Calculated properties

C [Fd-3m, No. 227], Te_C defect, q = -1, S = 1/2, Te displaced from the lattice site by HSE06 (remark: from a small supercell, whose images affect the defect strongly) => minimum tellurium–carbon separation within the combined coordination environment of Te and its starting site 1.97 angstrom, longitudinal spring constant between tellurium and its nearest carbon atom among the neighbors of its relaxed and initial positions 21.4 eV/Å², d(Te–C) for the 2nd closest C neighboring Te or its starting site 1.99 angstrom, spring constant for stretching between tellurium and the 2nd closest carbon atom adjacent to it or to its initial position 18.5 eV/Å², interatomic distance between Te and the 3rd through 4th nearest of the carbon atoms neighboring it or its unrelaxed position 2.01 angstrom, stretching constant k(Te–C) for the 3rd–4th nearest C among atoms neighboring Te or its starting site 18.0 eV/Å²
complex of In(CH3)3 with atomic chlorine that precedes the gas-phase abstraction yielding In(CH2)(CH3)2 and HCl, S = 1/2 by r²SCAN-D4//ωB97X-D3(BJ) (remark: not checked against measurements) => ΔH(298 K) relative to separated reactants -206.6 kJ/mol
O vacancy with added N near the amorphous HfO2/amorphous InGaZn4O7 interface, within non-crystalline HfO2, 0.2 Å from interface no. 1 by TASK (remark: one site in one model; a metastable level in HSE06; the glass itself may hold the carrier; includes a wider rearrangement of the stack; the same calculation in HSE06 missed its lab check) => ε(+2/+1) − E_VBM, a-InGaZn4O7 1.41 eV, ε(+1/0) − E_VBM, a-InGaZn4O7 0.85 eV
gaseous Al(NH2)2, name: diamidoaluminium by CCSD(T)//ωB97X-D3(BJ) (remark: not checked against measurements) => vertical IE 7.74 eV, adiabatic ionisation potential (AIP) 6.65 eV, electron affinity (vertical) 0.78 eV, AEA 1.09 eV, VDE (anion) 1.36 eV